{"compound": "TaWNiCu", "space_group": "Pmmm", "method": "GGA-PBEsol", "DOS within ~0.2 eV of EF [states/eV per atom]": 0.759, "mean Fermi velocity ⟨vF⟩ [10⁵ m/s]": 3.874, "Voigt–Reuss–Hill shear modulus [GPa]": 84.66, "aggregate Young's modulus Y (VRH) [GPa]": 227.0, "νH": 0.341, "longitudinal acoustic velocity (polycrystalline average) [km/s]": 4.868}
{"compound": "Fe2CoZn", "space_group": "P4mm", "method": "r²SCAN", "magnetic moment per atom [μ_B/atom]": 1.8}
{"compound": "MgTe", "space_group": "F-43m", "system": "+1.6% [001] uniaxial strain", "method": "PET-OMat-S (machine-learned potential)", "strain energy [meV/atom]": 0.420, "axial stress under uniaxial loading (tensile positive) [GPa]": 0.259}
{"compound": "ordered Al0.5In0.5N", "space_group": "Pmn21", "method": "r²SCAN", "transverse wave speed cT in a polycrystalline solid [km/s]": 3.971, "elastic Debye temperature θD [K]": 563.9}
{"compound": "MgPd5Se", "space_group": "P4/mmm", "method": "optB86b-vdW", "average volume per atom [Å³ per atom]": 16}
{"compound": "NaBC", "space_group": "P63/mmc", "system": "under biaxial strain of -1.5% in the (0001) plane", "method": "r²SCAN", "lattice parameter a [Å]": 2.765, "lattice constant c [Å]": 8.318, "ρ [g/cc]": 2.763, "mean nearest-neighbour distance [Å]": 1.938, "distance from carbon to the closest atom in its first coordination shell [Å]": 1.596, "longest C–neighbour distance in the first coordination sphere [Å]": 1.596}
{"compound": "ordered PbSe0.5Te0.5", "space_group": "Pmm2", "system": "+0.8% [010] uniaxial strain", "method": "r²SCAN", "remark": "without LO-TO splitting", "ω_max(Γ) [cm^-1]": 94}
{"compound": "Ga2AsN", "space_group": "Cm", "method": "PET-OMAD-S (machine-learned potential)", "max. Γ phonon freq. (computed cell) [cm^-1]": 571.5, "GaN–GaAs mixing energy (P63mc endmembers as reference) [meV/atom]": 175.6}
{"compound": "Nd2AuZnSi2", "space_group": "P-6m2", "system": "pressure: 2 GPa", "method": "HSE03", "remark": "doubtful: the run may have ended in a false, metastable or unconverged electronic or spin state", "magnetic moment per atom [μ_B/atom]": 1.2}
{"compound": "KTlTeSe4", "space_group": "Cm", "system": "under biaxial strain of +1.6% in the (001) plane", "method": "GGA-PBEsol", "average volume per atom [Å³ per atom]": 29}
{"compound": "Rb2NiBr5", "space_group": "I4mm", "method": "HSE", "remark": "doubtful", "directionally averaged hole effective mass (harmonic mean) [m_0]": 1.133}
{"compound": "Mg2AuInSe4", "space_group": "Cm", "method": "SG4", "average volume per atom [Å³ per atom]": 26}
{"compound": "YNaS2", "space_group": "P2/m", "method": "GGA-PBEsol", "formation enthalpy [eV/atom]": -1.8}
{"compound": "NiCuAl2", "space_group": "P4/mmm", "system": "lattice parameters set to NiPtAl2 values", "method": "GGA-PBEsol", "magnetic moment per atom [μ_B/atom]": 0.0}
{"compound": "ordered K0.5Na0.5Mg0.25Zn0.75P", "space_group": "Fmm2", "system": "+2% [100] uniaxial strain", "method": "HSE", "longest P–neighbour distance in the first coordination sphere [Å]": 2.590, "avg. transverse strain εT [%]": -0.682}
{"compound": "La2Pt4ZnAg3", "space_group": "C222", "method": "GGA-PBEsol", "DOS within ~0.4 eV of EF [states/eV per atom]": 0.400, "Voigt–Reuss–Hill shear modulus [GPa]": 27.95, "aggregate Young's modulus Y (VRH) [GPa]": 77.75, "max. Γ phonon freq. (computed cell) [cm^-1]": 191.3, "LaPt2Zn2–LaPt2Ag2 mixing energy (I4/mmm endmembers as reference) [meV/atom]": 1.774, "νH": 0.391}
{"compound": "P4SeTe5", "space_group": "C2/m", "method": "HSE", "remark": "doubtful", "DOS within ~0.2 eV of EF [states/eV per atom]": 0.300}
{"compound": "Ca3VN3", "space_group": "Cmcm", "method": "r²SCAN", "formation enthalpy [eV/atom]": -1.3}
{"compound": "CaYRh2", "space_group": "Fm-3m", "method": "PBEsol+DMFT", "highest long-lived on-site d-electron moment in the paramagnetic (PM) phase [μ_B]": 0.028, "max. d-shell μ_inst [μ_B]": 1.081, "quasiparticle mass enhancement factor m*/mb": 1.057}
{"compound": "AlCrO2Cl2", "space_group": "Pmm2", "method": "r2SCAN+D3(BJ)", "magnetic moment per atom [μ_B/atom]": 0.5}
{"compound": "CaAg2Ge", "space_group": "R-3m", "method": "GGA-PBEsol", "DOS within ~0.2 eV of EF [states/eV per atom]": 0.286, "mean Fermi velocity ⟨vF⟩ [10⁵ m/s]": 7.235, "Voigt–Reuss–Hill shear modulus [GPa]": 19.48, "aggregate Young's modulus Y (VRH) [GPa]": 50.75, "C11 [GPa]": 121.1, "C12 [GPa]": 50.73}
{"compound": "Be4Mg3Se2Te5", "space_group": "R3m", "method": "revPBE0", "average volume per atom [Å³ per atom]": 26}
{"compound": "Ti6HfAl", "space_group": "P-6m2", "system": "+1% biaxial strain in the (0001) plane", "method": "GGA-PBEsol", "average volume per atom [Å³ per atom]": 17}
{"compound": "PbCd2S2Se", "space_group": "Cmc21", "method": "DFT-LDA", "directionally averaged hole effective mass (harmonic mean) [m_0]": 1.029}
{"compound": "TiNb4", "space_group": "Fmmm", "method": "PET-MAD-S 1.6 (machine-learned potential)", "average volume per atom [Å³ per atom]": 18}
{"compound": "Nb4CuIn", "space_group": "I422", "method": "GGA-PBEsol", "computed Eg [eV]": 0.0}
{"compound": "NaBaAs", "space_group": "P63/mmc", "method": "PET-OMat-S (machine-learned potential)", "remark": "without LO-TO splitting", "ω_max(Γ) [cm^-1]": 168}
{"compound": "Cs2SnBr4I2", "space_group": "I4/mmm", "method": "r²SCAN", "electron band mass [m_0]": 0.36}
{"compound": "YAu2Ge2", "space_group": "I4/mmm", "system": "pressure: 9 GPa", "method": "GGA-PBEsol", "average volume per atom [Å³ per atom]": 18}
{"compound": "YSH", "space_group": "P-6m2", "system": "under biaxial strain of -0.8% in the (11-20) plane", "method": "r²SCAN", "lattice parameter a [Å]": 3.725, "lattice constant c [Å]": 3.717, "ρ [g/cc]": 4.509, "mean nearest-neighbour distance [Å]": 2.377, "distance from sulfur to the closest atom in its first coordination shell [Å]": 2.835, "longest S–neighbour distance in the first coordination sphere [Å]": 2.853}
{"compound": "CaTl2GeSe4", "space_group": "I-42m", "method": "r2SCAN+rVV10", "directionally averaged hole effective mass (harmonic mean) [m_0]": 0.456}
{"compound": "Ca2SbPtN2", "space_group": "Pmmm", "method": "DFT-LDA", "average volume per atom [Å³ per atom]": 17}